Calculated properties

When a neutral W vacancy in TaWS2Se2 in P3m1 (24-atom cell) is calculated with rev-vdW-DF2, the mean outward shift of the defect site's first shell of neighbours is 0.021 Å and the largest shift of a host atom is 0.116 Å.
We ran r2SCAN on a neutral molybdenum antisite on the niobium site in trigonal MoN$_{4}$NbTi$_{2}$ in P$\bar{3}$m1 (cell size N$_{atoms}$ = 32) and found that its mean outward shift of the defect site's first shell of neighbours is -0.014 Å and its largest shift of a host atom is 0.019 Å.